DFT results

Q: What does ωB97M-V//r2SCAN+rVV10 give for the reaction Hf* + 4 F* + 2 SiH4(g) → Hf vacancy + HfH2F2(g) + 2 SiH3F(g) at a top Hf atom (originally bonded to 6 F) on HfF4(-111) (periodic surface cell, 1.78 nm² in area) (remark: r2SCAN+rVV10 missed its lab check on which materials etch)?
A: The overall reaction energy per atom removed is 4.94 eV.

Task: estimate the RPBE//r2SCAN+rVV10 result for the reaction Ga* + 3 F* + HBr(g) → GaF2Br(g) + HF(g) at the added Ga atom (originally bonded to 6 F) on (01-12) surface of GaF3 with one extra GaF3 unit (periodic surface cell, 2.01 nm² in area) (remark: r2SCAN+rVV10 missed its lab check on which materials etch).
Answer: overall reaction energy per atom removed 0.39 eV

Task: estimate the ωB97M-V//r2SCAN+rVV10 result for the reaction Al* + 3 F* + 3 HCOOH(g) → Al vacancy + Al(HCOO)3(g) + 3 HF(g) at a top Al atom (originally bonded to 6 F) on six-coordinate site of α-AlF3(01-12) (periodic surface cell, 1.92 nm² in area) (remark: r2SCAN+rVV10 missed its lab check on which materials etch).
Answer: overall reaction energy per atom removed 5.34 eV

Task: estimate the ωB97M-V//r2SCAN+rVV10 result for the reaction In* + 3 F* + 3 CF3COOH(g) → In vacancy + In(CF3COO)3(g) + 3 HF(g) at a top In atom (originally bonded to 6 F) on InF3(01-12) (periodic surface cell, 1.17 nm² in area) (remark: r2SCAN+rVV10 missed its lab check on which materials etch).
Answer: overall reaction energy per atom removed 3.59 eV

Q: What does ωB97M-V//r2SCAN+rVV10 give for the etch reaction CuCl(s) + Hhfac(g) → Cu(hfac)(g) + HCl(g) of bulk solid CuCl (space group F-43m) (remark: only r2SCAN+rVV10 has a lab check's verdict)?
A: The overall reaction energy per atom removed is 2.39 eV.

Task: estimate the r2SCAN+rVV10 result for the reaction Hf* + 4 F* + HCl(g) → Hf vacancy + HfF3Cl(g) + HF(g) at a top Hf atom (originally bonded to 6 F; already out on the surface, 6.3 Å from its lattice site) on fluorinated monoclinic HfO2(-111) surface at a F coverage of 18.3 nm⁻² (on a reconstructed surface, cell area 1.31 nm²) (remark: this method missed its lab check on which materials etch; the surface has many rebuilt forms, and lower ones may exist; the surface is metastable, as it has a lower form).
Answer: overall reaction energy per atom removed 2.77 eV

Task: estimate the RPBE//r2SCAN+rVV10 result for the reaction Sn* + 4 F* + 4 HBr(g) → Sn vacancy + SnBr4(g) + 4 HF(g) at a top Sn atom (originally bonded to 5 O and 1 F) on fluorinated rutile SnO2(110), with 9.3 F per nm² (1.29 nm² cell) (remark: r2SCAN+rVV10 missed its lab check on which materials etch; sensitive to the slab's thickness).
Answer: overall reaction energy per atom removed 0.61 eV

Q: What does RPBE//r2SCAN+rVV10 give for the reaction Zr* + 4 F* + 2 HNMe2(g) → Zr vacancy + ZrF2(NMe2)2(g) + 2 HF(g) at a top Zr atom (originally bonded to 6 F) on amorphous ZrF4 (periodic surface cell, 1.39 nm² in area) (remark: r2SCAN+rVV10 missed its lab check on which materials etch; one site of one small amorphous model)?
A: The overall reaction energy per atom removed is 3.82 eV.

Q: What does RPBE//r2SCAN+rVV10 give for the etch reaction SnF4(s) + 4 CH3SH(g) → Sn(SCH3)4(g) + 4 HF(g) of bulk solid SnF4 (space group I4/mmm) (remark: only r2SCAN+rVV10 has a lab check's verdict)?
A: The overall reaction energy per atom removed is -0.01 eV.

Task: estimate the rev-vdW-DF2//r2SCAN+rVV10 result for the etch reaction LaF3(s) + 3 H2O(g) → La(OH)3(g) + 3 HF(g) of bulk solid LaF3 (space group P-3c1) (remark: only r2SCAN+rVV10 has a lab check's verdict).
Answer: overall reaction energy per atom removed 6.05 eV

Task: estimate the ωB97M-V//r2SCAN+rVV10 result for the reaction Sr* + 2 F* + Hdmae(g) → Sr vacancy + SrF(dmae)(g) + HF(g) (dmae = 2-dimethylaminoethoxide) at a top Sr atom (originally bonded to 7 F) on SrF2(111) (periodic surface cell, 1.29 nm² in area) (remark: r2SCAN+rVV10 missed its lab check on which materials etch).
Answer: overall reaction energy per atom removed 7.16 eV

Task: estimate the rev-vdW-DF2//r2SCAN+rVV10 result for the reaction Cu* + 2 Cl* + 2 H2O(g) → Cu vacancy + Cu(OH)2(g) + 2 HCl(g) at a top Cu atom (originally bonded to 4 Cl) on CuCl2(001) (periodic surface cell, 1.67 nm² in area) (remark: r2SCAN+rVV10 missed its lab check on which materials etch; a lower magnetic state may exist; a structure isn't fully relaxed; its electronic state is in doubt).
Answer: overall reaction energy per atom removed 4.24 eV

Task: estimate the ωB97M-V//r2SCAN+rVV10 result for the reaction Ca* + 2 HCl(g) + pyridine(g) → Ca vacancy holding 2 H + CaCl2(py)(g) (py = pyridine) at a top Ca atom (originally bonded to 5 O) on adsorbate-free CaO(100) (periodic surface cell, 1.37 nm² in area) (remark: not checked against measurements).
Answer: overall reaction energy per atom removed -1.08 eV

Task: estimate the rev-vdW-DF2//r2SCAN+rVV10 result for the reaction Fe* + 3 HCOOH(g) → Fe vacancy holding 3 H + Fe(HCOO)3(g) at a top Fe atom (originally bonded to 5 O) on clean α-Fe2O3(01-12) (periodic surface cell, 1.35 nm² in area) (remark: r2SCAN+rVV10 missed its lab check on which materials etch; the last uptake includes an O atom's return to its site).
Answer: overall reaction energy per atom removed -0.12 eV

Q: What does HSE06-D3(BJ)//r2SCAN+rVV10 give for the etch reaction TiO2(s) + 4 CH3SH(g) → Ti(SCH3)4(g) + 2 H2O(g) of bulk solid TiO2 (space group P42/mnm) (remark: only r2SCAN+rVV10 has a lab check's verdict)?
A: The overall reaction energy per atom removed is 2.42 eV.